Formula & Symmetry & Functional & Calculated lowest direct band-gap energy E_dir [eV] \\
\hline
Mg2SSe & R-3m & GGA-PBE & 2.763 \\